Calculated properties

| Formula | Space group | System | Method | Remark | Result |
|---|---|---|---|---|---|
| monoclinic HfO2 | P21/c | interstitial Ta, in its lowest form at each charge | r2SCAN | not checked against measurements | relaxation volume (charge -1, Fermi level at the valence band top) 16.5 Å³; relaxation volume (charge -1, Fermi level at the conduction band bottom) 15.6 Å³; slope of the formation energy with tensile biaxial strain in the (001) plane (charge -1, Fermi level at the valence band top) -306 meV/%; slope of the formation energy with tensile strain under uniaxial stress along [100] (charge -1, Fermi level at the valence band top) -191 meV/% |
| (100) silicon with a 2×1 dimer reconstruction and every dimer atom singly H-terminated | - | etch step (*Si)2(*SiH)Si• + HBr(g) → (*Si)2(*SiH)SiBr + H(g) (the dangling bond taking Br from HBr), simulation box with 1.18 nm² in-plane area | transition-state theory on r²SCAN+rVV10 | this method missed its lab check on barriers; semilocal DFT tends to lower or remove radicals' barriers | log10 of the rate of crossing the barrier in s⁻¹ (from the gas at 1 Torr, per free site, 25 °C) 1.2; log10 of the rate of crossing the barrier in s⁻¹ (from the gas at 1 Torr, per free site, 250 °C) 2.5; log10 of the rate of crossing the barrier in s⁻¹ (from the gas at 1 Torr, per free site, 600 °C) 3.4; log10 of the rate constant of crossing the barrier in s⁻¹ (from the adsorbed state, 25 °C) 5.5; log10 of the rate constant of crossing the barrier in s⁻¹ (from the adsorbed state, 250 °C) 9.1; log10 of the rate constant of crossing the barrier in s⁻¹ (from the adsorbed state, 600 °C) 11.0 |
| abstraction reaction Pt(CH3)2(CO)2 + Cl → Pt(CH2)(CH3)(CO)2 + HCl in the gas phase | - | - | ωB97X-D3(BJ) | - | activation entropy at 298 K and 1 bar (from separated reactants, doublet path) -117.3 J/(mol K); zero-point contribution to the activation enthalpy (from separated reactants, doublet path) -17.9 kJ/mol |
| elementary step Ni(CO)4* ⟶ Ni(CO)3* + CO* on NiSi2(111) (Si termination) precovered with 5.2 CH3/nm² | - | slab area 1.15 × 10⁻¹⁴ cm² per cell | rev-vdW-DF2 | this method missed its lab check on clean surfaces' barriers | activation barrier from the adsorbed reactant 0.55 eV |
| vacant O site near the interface of (001)-oriented monoclinic HfO2 on amorphous SiO2 | - | 2.2 Å into the amorphous SiO2 from interface 1, total charge 0, reaction: among the atoms of Si-Si + HCl, a step that breaks Si-Si and Cl-H and forms Hf-Cl, Hf-O, Si-Cl, Si-O and Si-H | HISS | one path at one site in one model; not checked against measurements | reaction energy (final less initial state) -2.50 eV |
| hydroxylated α-Al2O3(0001) surface with 15.3 bridging OH groups per nm² | - | band of the bend of CH bonded to two C and Ru (mixed with the C-C stretch of CH bonded to two C and Ru; the 3rd highest in wavenumber of 5 such; 3 modes per cell) at the reacting site after the step O-H* + Ru(EtCp)2 → O-Ru(EtCp)* + EtCpH, computational cell 1.4 nm² in area | r²SCAN+rVV10 | such values missed their lab check in r2SCAN+rVV10; the product may have lower forms | harmonic wavenumber (intensity-weighted mean) 1030 cm-1 |
| CdSe | F-43m | in tension along [110], other stresses relaxed | r2SCAN | - | true tensile stress (at 15% tensile strain) 4.74 GPa; true tensile stress (at 17.5% tensile strain) 5.04 GPa; true tensile stress (at 20% tensile strain) 5.09 GPa; true tensile stress (at 22.5% tensile strain) 4.96 GPa |
| MoI4(ads) → MoI3(ads) + I(ads) on Si-terminated tetragonal MoSi2(112), N(CH3)2-precovered at 4.0 nm⁻² | - | slab area 1.24 × 10⁻¹⁴ cm² per cell | rev-vdW-DF2 | this method missed its lab check on clean surfaces' barriers; it may split as it lands; the saddle has no imaginary mode on a rigid slab; the layer rearranges into a higher form than its reference, and a lower one may exist | activation barrier from the adsorbed reactant 0.93 eV |
| the reaction Ir(C2H4)2(Cp)* → Ir(C2H4)2* + (Cp)* on Ir(111) precovered with 7.4 O per nm² | - | 1.61 nm² cell | harmonic transition-state theory on RPBE//rev-vdW-DF2 | the barrier may be far too high, as the path may not begin at the reactant's lowest pose; any barrier to entering the layer is left out; DFT didn't follow the whole path; may be too fast, as any rise to the separated fragments isn't counted | log10 of the reaction probability per collision from the gas (300 °C, if the layer doesn't block it) -22.4 |
| gas-phase ion-pair formation e⁻ + MnCp(NH2) → MnCp⁺ + NH2⁻ + e⁻ | - | - | CCSD(T)//ωB97X-D3(BJ) | not checked against measurements | thermochemical threshold energy at 0 K 9.39 eV |
| monoclinic HfO2(001) sandwiched between TaN(001) electrodes | - | Ta atom (bonded to 5 N at 2.06 to 2.38 Å; 2.1 Å from the defect's centre; in the electrode's outer plane) at an O vacancy (1.9 Å into the monoclinic HfO2(001) from the electrode's outer plane) in a stack | LAK ΔSCF on r²SCAN geometries | atoms' shifts narrowly missed their lab check; one small model of the interface; the stack has a lower, rebuilt form; atoms move off their sites | difference of the Ta 4f binding energy from that of gaseous TaF5 (the solid's counted from the Fermi level, and the gas's from the vacuum level) -11.86 eV; core-level Ta 4f binding-energy shift (relative to the mean line inside the electrode without the defect) 0.01 eV |
| cyclo[C(CH2)CHCCHCH] on the Al-terminated (110) surface of D0₂₃ ZrAl3 | - | - | rev-vdW-DF2 | - | shortest bond from adsorbate C to surface Al 1.97 Å; shortest bond from adsorbate C to surface Zr 2.60 Å; longest C-C bond length within the adsorbate 1.48 Å |
| reaction H2* → 2 H* on Ni/Si-terminated NiSi(111) precovered with 1.9 (EtCp) per nm² | - | slab area 1.54 × 10⁻¹⁴ cm² per cell | RPBE//rev-vdW-DF2 | not checked against measurements | reaction energy (each species adsorbed separately) -1.13 eV |
| pristine β-Si3N4(0001) | - | etch step PF3(g) → F (on 1 Si) + PF2 (on 1 N and 1 Si) (PF3 breaking its P-F bond), simulation box with 1.50 nm² in-plane area | r²SCAN+rVV10 | the saddle covers only a later part of the step; the surface is metastable, as it has a lower form; charges from the smooth valence density | Bader charge of the reacting Si atom at the transition state 2.88 e; Bader charge of the reacting N atom at the transition state -2.17 e; Bader charge of the reacting P atom at the transition state 2.38 e; Bader charge of the reacting F atom at the transition state -0.80 e |
| H2(ads) → 2 H(ads) on Al/Co-terminated CoAl(110), Cl precoverage 7.7 nm⁻² | - | slab area 0.91 × 10⁻¹⁴ cm² per cell | harmonic transition-state theory on optB88-vdW//rev-vdW-DF2 | the same calculation in rev-vdW-DF2 missed its lab check on clean surfaces' barriers; it may split as it lands; the program warned about an electronic state | log10 of the forward rate constant in s⁻¹ (200 °C) -3.3; log10 of the forward rate constant in s⁻¹ (300 °C) -1.1; log10 of the forward rate constant in s⁻¹ (400 °C) 0.5 |
| amorphous phase of In-Ga-Zn-O with 1:4:1 cation stoichiometry | - | Ga atom (bonded to 4 O; 3.29 Å from the defect) at an O vacancy (charge 0; the missing O was bonded to 3 Ga; nearest metals Ga at 1.5 Å, Ga at 1.7 Å, Ga at 2.5 Å, Ga at 3.3 Å and Ga at 3.5 Å) | r2SCAN | not checked against measurements; a learned potential made the glass; with the core hole its sign may differ | initial-state Ga 1s binding-energy shift (relative to its element's mean in the defect-free film) -0.06 eV; initial-state Ga 1s binding-energy shift (relative to the same atom without the defect) 0.06 eV |
| amorphous phase of In-Ga-Zn-O with 5:1:6 cation stoichiometry | - | In atom (with a share of the trapped electrons; neighbours O at 2.20, 2.20, 2.21 and 2.60 Å; nearest metal In at 3.06 Å; 1.67 Å from the defect) at an O vacancy (charge 0; the missing O was bonded to 2 In and 2 Zn; nearest metals In at 1.7 Å, Zn at 1.7 Å, In at 2.4 Å, Zn at 2.7 Å and Zn at 3.1 Å) | r2SCAN | not checked against measurements; a learned potential made the glass; with the core hole its sign may differ | initial-state In 1s binding-energy shift (relative to its element's mean in the defect-free film) 0.32 eV; initial-state In 1s binding-energy shift (relative to the same atom without the defect) 0.42 eV |
| a-Si2N2O (1.7 NH2 nm⁻², 3.4 OH nm⁻², 3.4 NH nm⁻²) | - | etch step (*NH)(*O)SiF2 + H2O(g) → (*O)SiF2(OH) + *NH2 (H2O breaking the Si-N back bond; once the site has reacted with 1 HF), the Si atom with initial neighbours F 1.58 Å, F 1.60 Å, O 1.62 Å, N 1.68 Å, cleaving its 1.68 Å bond, 1.18 nm² slab cell | RPBE//r²SCAN+rVV10 | not checked against measurements; one patch of a glass that a learned potential made; one site of one small amorphous model; the surface is metastable, as it has a lower form | adsorption energy before reaction (negative if bound) -0.25 eV |
| gas-phase reaction In(CF3)3 → In(CF3)2 + CF3 | - | - | a collision-limit estimate on PBE0-D3(BJ) | not checked against measurements | log10 of an upper bound on the high-pressure rate constant in s⁻¹ (200 °C) -5.0; log10 of an upper bound on the high-pressure rate constant in s⁻¹ (300 °C) -0.7; log10 of an upper bound on the high-pressure rate constant in s⁻¹ (400 °C) 2.3 |
| amorphous Ir45Ta55 with one added Pt atom | - | initial guess: largest voids, structure relaxed, mean across sites | r2SCAN | not checked against measurements; a learned potential made the glass | solution energy (against bulk Pt) -0.74 eV; solution energy at the easiest hop's saddle (against bulk Pt) 0.66 eV |
| gaseous Pt(CO)3(CNMe) | - | name: tricarbonyl(methyl isocyanide)platinum | binary-encounter-Bethe (BEB) theory on G0W0 levels//ωB97X-D3(BJ) | not checked against measurements | peak total electron-impact ionization cross section 22.9 Å²; electron energy at the peak of the ionization cross section 82 eV |
| HfO2 + 6.25 at.% Sc (cation basis), orthorhombic Pbca, antipolar, with 1.56% of O sites empty to balance the dopant charge | - | lattice-matched to the polar phase's (111) plane under +3% biaxial strain, own minimum-energy orientation, cation disorder from a single Hf30Sc2O63 SQS | r²SCAN+rVV10 | not checked against measurements | energy relative to the polar Pca21 film 7.9 meV per formula unit |
| amorphous In-Ga oxide (In:Ga = 1:1) | - | O atom (neighbours Ga at 1.84 Å (which has 4 O), In at 2.11 Å (3 O), In at 2.13 Å (5 O); 1.97 Å from the defect) at an O vacancy with one H 3.4 Å away (charge -1; as H on metal; the missing O was bonded to 3 In and 1 Ga; the metals nearest to the vacant site are In at 1.5 Å, In at 2.0 Å, Ga at 2.2 Å, In at 3.3 Å and Ga at 3.6 Å) | HSE06 ΔSCF on r²SCAN geometries | not checked against measurements; a learned potential made the glass; metals trap two of the electrons, and in HSE06 such forms are almost never as stable as charge +1; without the cell's charged background, about 0.2 eV higher per unit of positive charge | core-level O 1s binding-energy shift (relative to its element's mean in the defect-free film) -0.28 eV |
| bare Cu(110) | - | ordered monolayer of the phosphonic acid C18H39O3P (R-PO(OH)2 → RPO3H* + ½ H2, R = octadecyl) | r²SCAN+rVV10 on rev-vdW-DF2 geometries | this kind of calculation missed its lab check | packing density with the lowest energy per molecule (out of 3.19, 3.72 and 4.46) 4.46 molecules/nm² |